DFT results

1. a-In-Zn-O (cation ratio In:Zn = 1:3), Zn atom (bonded to 5 O; 3.91 Å from the defect) at an O vacancy holding one H (charge -1; as H on metal; the missing O was bonded to 2 In and 2 Zn; nearest metals Zn at 2.1 Å, In at 2.2 Å, In at 2.3 Å, Zn at 2.8 Å and Zn at 3.0 Å): HSE06 on r²SCAN geometries (remark: such values missed their lab check; a learned potential made the glass; it may ionize in a larger cell; metals trap two of the electrons, and in HSE06 such forms are almost never as stable as charge +1) ⁶⁷Zn NMR quadrupolar coupling parameter C_Q -27.5 MHz
2. amorphous In-Zn oxide (In:Zn = 1:5), Zn atom (bonded to 4 O at 1.96 to 2.04 Å) (the higher in coupling of 2 such), defect-free, quenched sample 6: r²SCAN with semicore states (remark: such values missed their lab check; a learned potential made the glass) ⁶⁷Zn NMR quadrupolar coupling parameter C_Q 32.3 MHz